NdAlSi2 [P-3m1, #164] / r2SCAN / density of states N(E) averaged over approximately EF ± 0.4 eV: 0.773 states/eV per atom / spin polarisation in the vicinity of the Fermi level: 64.10 % / maximum site-projected spin moment: 2.864 Bohr magnetons
Hg2MgZn7Se2Te8 [Cm] / r2SCAN / average electron effective mass: 0.10 mₑ
La2RhNi3Si4 [P-4m2, #115] / GAM / density of states N(E) averaged over approximately EF ± 0.4 eV: 0.627 states/eV per atom
CoCu5Al [R3m, #160] / r2SCAN / net magnetic moment μ: 0.3 μB per atom
Ca5Si2Bi [Fmmm], neutral Si vacancy, 32-atom cell / HSE06 / density of states N(E) averaged over approximately EF ± 0.4 eV: 0.319 states/eV per atom
Sc3In5 [Cmmm], neutral In vacancy (site 3 of 3), 32-atom cell / r2SCAN / mean outward relaxation of the nearest neighbours around the defect: -0.063 Å / largest host-atom relaxation distance: 0.192 Å
NaMgCuF6 [P312, #149], (11-20) slab, 10.3 Å thick film / PBEsol / maximum site-projected spin moment: 1.114 Bohr magnetons
Be2Sn2P3As [C2, #5], In_Sn center, 1 in every 8 substituted / PBEsol / calculated max. energy gap near EF: 0.608 eV / calculated gap between the highest occupied and lowest unoccupied levels: 0.000 eV
Rb2CaZn2Se4 [C2/m, #12] / PBEsol+D3(BJ) / calculated band gap: 1.7 eV
Rb2AcOsO6 [Fm-3m], (110) surface, 6.1 Å film / HSE06 (remark: doubtful: it includes the strain energy of another functional's geometry) / surface energy σ: 0.7 J m⁻²
Ca2Au4AgGa3 [P-4m2, #115] / HSE06 / density of states N(E) averaged over approximately EF ± 0.4 eV: 0.339 states/eV per atom
TaWS3Te [Cm], sheet, 2 layers / r²SCAN+D3(BJ) / average nearest-neighbor distance ⟨dNN⟩: 2.474 Å / thickness between the outermost atoms: 10.21 Å / average layer spacing d_avg: 6.605 Å